## bare (110) face of molybdenum, H2 adsorbed on a full inhibitor layer of iodoethane (bound by EtI → C2H5* + I*; 2.6 per nm²), 1.54 nm² cell, gas at 10 Pa
transition-state theory on rev-vdW-DF2//r2SCAN+rVV10 results
remark: r2SCAN+rVV10 missed its lab check on layers' densities and losses
common logarithm of the fraction of sites occupied by the intact molecule at equilibrium at 250 °C, disregarding reactions: -6.8

## bare (110) face of tungsten, H2 adsorbed on a full inhibitor layer of N,N-dimethylaniline (bound by PhNMe2 → C8H10N* + ½ H2; 2.0 per nm²), 1.48 nm² cell, gas at 10 Pa
transition-state theory on rev-vdW-DF2//r2SCAN+rVV10 results
remark: r2SCAN+rVV10 missed its lab check on layers' densities and losses
common logarithm of the fraction of sites occupied by the intact molecule at equilibrium at 250 °C, disregarding reactions: -7.8

## pristine (100) surface of TiN, tricarbonyl(trimethylenemethane)ruthenium adsorbed on a full inhibitor layer of pinacolborane (bound by HBpin → HBpin*; 2.2 per nm²), less one molecule per cell,, 1.78 nm² cell, gas at 10 Pa
transition-state theory on optB88-vdW//r2SCAN+rVV10 results
remark: not checked against measurements; its electronic state is in doubt; the inhibitors move aside, over an unknown barrier; with estimated vibrations
common logarithm of the fraction of sites occupied by the intact molecule at equilibrium at 250 °C, disregarding reactions: -2.7

## bare (0001) face of ruthenium, H2 adsorbed on a full inhibitor layer of benzaldehyde (bound by benzaldehyde → C7H5O* + ½ H2; 2.5 per nm²), 1.57 nm² cell, gas at 10 Pa
transition-state theory on rev-vdW-DF2//r2SCAN+rVV10 results
remark: r2SCAN+rVV10 missed its lab check on layers' densities and losses; includes a rearrangement of the surface
common logarithm of the fraction of sites occupied by the intact molecule at equilibrium at 250 °C, disregarding reactions: -10.5

## bare Cu(100), MoCl5 adsorbed on a full inhibitor layer of butanethiol (bound by BuSH → C4H9S* + ½ H2; 5.9 per nm²), 1.01 nm² cell, gas at 10 Pa
transition-state theory on optB88-vdW//r2SCAN+rVV10 results
remark: not checked against measurements; each molecule is taken to wait as the bound ion; the adsorbed precursor is ionized, so this holds only at about one per cell; with estimated vibrations
common logarithm of the fraction of sites occupied by the intact molecule at equilibrium at 400 °C, disregarding reactions: -4.0

## amorphous Al2O3 film surface with an areal OH density of 7.2/nm², WCl5 adsorbed on a full inhibitor layer of acetylacetone (enol) (bound by Hacac + OH* → C5H7O2* + H2O; 3.6 per nm²), less one molecule per cell,, 1.11 nm² cell, gas at 10 Pa
transition-state theory on HSE06-D3(BJ)//r2SCAN+rVV10 results
remark: not checked against measurements; one patch of a glass that a learned potential made; the slab has a lower form; with estimated vibrations
common logarithm of the fraction of sites occupied by the intact molecule at equilibrium at 400 °C, disregarding reactions: -4.0

## amorphous MoO3 with 4.1 × 10¹⁴ OH/cm² (model of Mo native oxide), bis(ethylcyclopentadienyl)ruthenium adsorbed on a full inhibitor layer of pyridine (bound by pyridine → C5H4N* + H*; 2.0 per nm²), 1.46 nm² cell, gas at 10 Pa
transition-state theory on r2SCAN+rVV10 results
remark: not checked against measurements; a structure isn't fully relaxed; one patch of a glass that a learned potential made; with estimated vibrations
common logarithm of the fraction of sites occupied by the intact molecule at equilibrium at 250 °C, disregarding reactions: -5.8

## amorphous HfO2 film surface with an areal OH density of 6.7/nm², HfCl4 adsorbed on a full inhibitor layer of acetylacetone (enol) (bound by Hacac + OH* → C5H7O2* + H2O; 3.3 per nm²), 1.19 nm² cell, gas at 10 Pa
transition-state theory on rev-vdW-DF2//r2SCAN+rVV10 results
remark: not checked against measurements; one patch of a glass that a learned potential made; the adsorbed precursor has a lower state, perhaps behind a barrier; with estimated vibrations
common logarithm of the fraction of sites occupied by the intact molecule at equilibrium at 250 °C, disregarding reactions: -9.7

## bare C54-phase TiSi2(001), tricarbonyl(trimethylenemethane)ruthenium adsorbed on a full inhibitor layer of bis(dimethylamino)dimethylsilane (bound by SiMe2(NMe2)2 → SiC4H12N* + C2H6N*; 1.3 per nm²), 1.57 nm² cell, gas at 10 Pa
transition-state theory on r2SCAN+rVV10 results
remark: not checked against measurements; the adsorbed molecule has taken so much charge that it has all but reacted; the slab has a lower form; with estimated vibrations
common logarithm of the fraction of sites occupied by the intact molecule at equilibrium at 250 °C, disregarding reactions: -0.1

## amorphous SiO2 film surface with an areal OH density of 4.1/nm², MoO2Cl2 adsorbed on a full inhibitor layer of octylphosphonic acid (bound by OctPO3H2 + OH* → PC8H18O3* + H2O; 4.1 per nm²), less one molecule per cell,, 1.45 nm² cell, gas at 10 Pa
transition-state theory on r2SCAN+rVV10 results
remark: not checked against measurements; one patch of a glass that a learned potential made; the reference layer relaxed to a lower form; the slab has a lower form; with estimated vibrations
common logarithm of the fraction of sites occupied by the intact molecule at equilibrium at 400 °C, disregarding reactions: -10.2

## β-Si3N4(0001) with 6.0 Si-H and 6.0 NH per nm², bis(cyclopentadienyl)ruthenium adsorbed, 1.50 nm² cell, gas at 10 Pa
transition-state theory on optB88-vdW//r2SCAN+rVV10 results
remark: not checked against measurements
common logarithm of the fraction of sites occupied by the intact molecule at equilibrium at 250 °C, disregarding reactions: -6.5

## bare (0001) face of cobalt, MoCl5 adsorbed on a full inhibitor layer of butanal (bound by butanal → C4H7O* + ½ H2; 6.1 per nm²), less one molecule per cell,, 1.47 nm² cell, gas at 10 Pa
transition-state theory on rev-vdW-DF2//r2SCAN+rVV10 results
remark: not checked against measurements; it binds more strongly between the inhibitors; the adsorbed precursor is ionized, so this holds only at about one per cell; the inhibitors move aside, over an unknown barrier; the reference layer relaxed to a lower form; with estimated vibrations
common logarithm of the fraction of sites occupied by the intact molecule at equilibrium at 400 °C, disregarding reactions: -5.8

## bare (111) face of rhodium, tricarbonyl(trimethylenemethane)ruthenium adsorbed on a full inhibitor layer of (dimethylamino)trimethylsilane (bound by SiMe3(NMe2) → SiC5H14N* + ½ H2; 2.0 per nm²), less one molecule per cell,, 0.99 nm² cell, gas at 10 Pa
transition-state theory on r2SCAN+rVV10 results
remark: not checked against measurements; crowded by its periodic images; r2SCAN+rVV10's magnetism here may be an artefact; the inhibitors move aside, over an unknown barrier; with estimated vibrations
common logarithm of the fraction of sites occupied by the intact molecule at equilibrium at 250 °C, disregarding reactions: 0.0

## OH-terminated a-TiO2 (4.1 groups/nm²) following O–H* + Mo[NC(CH3)3]2[N(CH3)2]2(g) → O–Mo[NC(CH3)3]2[N(CH3)2]* + HN(CH3)2(g), H2 adsorbed, 1.46 nm² cell, gas at 10 Pa
transition-state theory on rev-vdW-DF2//r2SCAN+rVV10 results
remark: not checked against measurements; one patch of a glass that a learned potential made; the precursor's own reaction is doubtful
common logarithm of the fraction of sites occupied by the intact molecule at equilibrium at 250 °C, disregarding reactions: -8.9

## OH-covered Cu2O(100) (5.6 bridging OH per nm²), a model for native Cu oxide, HfCl4 adsorbed on a full inhibitor layer of 3-hexyne (bound by hexyne + H* → C6H11*; 2.8 per nm²), 1.43 nm² cell, gas at 10 Pa
transition-state theory on optB88-vdW//r2SCAN+rVV10 results
remark: not checked against measurements; it binds more strongly between the inhibitors; with estimated vibrations
common logarithm of the fraction of sites occupied by the intact molecule at equilibrium at 250 °C, disregarding reactions: -3.6

## hydroxylated monoclinic ZrO2(-111), with 4.5 bridging OH per nm², carrying the product of O-H* + Ru(PhEt)(Et-chd) → O-Ru(PhEt)(Et-chd·H)*, H2 adsorbed, 1.33 nm² cell, gas at 10 Pa
transition-state theory on rev-vdW-DF2//r2SCAN+rVV10 results
remark: not checked against measurements
common logarithm of the fraction of sites occupied by the intact molecule at equilibrium at 250 °C, disregarding reactions: -7.7